Crystal	Space group	Case	Method	Remark	²⁹Si HFC Axx (principal value of smallest magnitude) [MHz]	Intermediate-magnitude principal value of the ²⁹Si hyperfine tensor [MHz]	²⁹Si A-tensor eigenvalue of greatest magnitude [MHz]
α-quartz SiO2	P3221	N on O's site next to P on Si's site, charge -1, spin 1/2, about C1 symmetry, nucleus: Si with 4 O at 1.60 to 1.63 Å, 2.98 Å from the atom with the most spin	HSE06	this charge is never the stable one; the isotropic part lacks core polarization	12.1	12.6	13.9
β-Si3N4	P6_3/m	interstitial carbon (C_i), charge +3, spin 1/2, about Cs symmetry, nucleus: Si with 4 N at 1.70 to 1.86 Å, 2.83 Å from the atom with the most spin, mean of 2 alike	HSE06	the isotropic part lacks core polarization	-25.2	-25.5	-32.5
diamond cubic Si	-	interstitial manganese complexed with a substitutional boron dopant (Mn_i–B_Si), charge +1, spin 5/2, about C3v symmetry, nucleus: Si with 1 B at 2.09 Å and 3 Si at 2.39 Å, 4.3 Å from the atom with the most spin	HSE06	the isotropic part lacks core polarization	-5.77	-5.77	-7.31
4H-SiC	P6_3mc	fluorine dopant on a carbon site (FC), 4H polytype, charge +2, spin 1/2, on the quasi-cubic site of C, about Cs symmetry, nucleus: Si with 3 C at 1.82 to 1.84 Å, with the most spin, mean of 2 alike	HSE06	this charge is never the stable one; the isotropic part lacks core polarization	-64.8	-65.8	-159
sinoite (Si2N2O)	-	silicon–nitrogen divacancy (VSi–VN), charge +1, spin 1, about C1 symmetry, nucleus: Si with 2 O at 1.63 to 1.64 Å and 2 N at 1.72 to 1.93 Å, part of the defect, 3.31 Å from the atom with the most spin	HSE06	the isotropic part lacks core polarization	-6.10	-7.10	-11.4